Computed values

compound; symmetry; case; functional; remark; work function [eV]
(1 0 0) SrRuSn3 surface; I4mm, #107; t_film = 7.2 Å; r²SCAN+SOC; -; 3.94
ordered Zr0.25Ti0.75Se2; -; neutral selenium vacancy (next to 2 Ti and 1 Zr) in a sheet, calculated in a cell of 36 atoms; SCAN+rVV10; -; 5.17
(1 1 0) TaPtZn2 surface; P4mm, #99; t_film = 8.0 Å; vdW-DF3-opt1; -; 4.68
(0 1 0) RuBiAs surface; P21/c, #14; t_film = 12.9 Å; HSE06; -; 4.57
La2Ni2Zn; Immm; (100) surface, 8.6 Å film; r2SCAN; -; 2.86
(1 0 1) UBiTe surface; P4/nmm, #129; t_film = 7.8 Å; r2SCAN; -; 4.37
(10-10) NaLuSe2 surface; R-3m, #166; t_film = 10.4 Å; AM05; -; 3.76
(11-20) VMoN2 surface; P-6m2, #187; t_film = 4.2 Å; EV93; -; 3.42
CaScZnGa; -; (110) film, about 7 Å thick, with Ba for the outermost Ca; r2SCAN; -; 2.34
(10-10) Be2Ru surface; P63/mmc, #194; t_film = 3.7 Å; MS-PBEl; -; 4.50
(10-10) MgScNi surface; P-62m, #189; t_film = 18.2 Å; LDA; -; 3.49
RuPtP; -; (110) slab, ≈8 Å thick, Pt → Ni substitution at the outermost Pt sites; r2SCAN; -; 4.66
(1 1 0) Ti4MoNi surface; P4/mmm, #123; t_film = 8.7 Å; PBEsol; -; 4.35
(0 0 1) TiPdP surface; Pnma, #62; t_film = 7.3 Å; r2SCAN; -; 3.77
Nb2VC2; -; (001) film, about 11 Å thick (on the ordered crystal's own axes), with Ta for the outermost V; r2SCAN; -; 3.10
(1 0 0) NiAgCu2 surface; I4/mmm, #139; t_film = 5.6 Å; LDA; doubtful; 4.98
Ti4IrCu; P4/mmm; (110) surface, 4.2 Å film; MGGAC; -; 4.25
V2Pt3Se5Te5; Cm, #8; nanosheet, thickness of 2 layers; r²SCAN+rVV10; doubtful; 4.86
(1 0 0) La3Zn2Ga surface; Cmmm, #65; t_film = 10.5 Å; r2SCAN; -; 2.90
(0 0 1) AuSnSb surface; P213, #198; t_film = 10.0 Å; r2SCAN; -; 4.45
(11-20) VNiGa surface; P63/mmc, #194; t_film = 6.2 Å; HSE06; -; 5.12
(0 1 0) Ca3PdNi surface; P21/m, #11; t_film = 8.3 Å; r2SCAN; -; 2.87
V2W5; C2/m; (001) surface, 6.9 Å film; r2SCAN; -; 3.90
CaMnFeSi2; I-4m2; (100) surface, 5.8 Å film; PBEsol; -; 3.92
Ta2Mo; I4/mmm; (110) surface, 6.8 Å film; r2SCAN; -; 4.74
(1 1 0) WRhPt surface; Imm2, #44; t_film = 8.9 Å; HSE12s; -; 5.14
ScZnIn; P-62m; (10-10) surface, 19.7 Å film; HSE06; -; 4.00
Ni6Zn2Ge; -; (10-10) slab, ≈12-Å-thick layer with the outermost Ni substituted by Pt, indices in the ordered crystal's lattice basis; PBEsol; -; 5.15
(11-20) Nb2GaN surface; P63/mmc, #194; t_film = 7.8 Å; PBEsol; -; 3.75
(10-10) La6In2Sb surface; P-62m, #189; t_film = 22.6 Å; HSE06; -; 2.90
Ag3In; Pmmn; (001) surface, 5.1 Å film; r2SCAN; -; 4.34
MoRh; P4/mmm; (110) surface, 7.7 Å film; HSE06; -; 4.47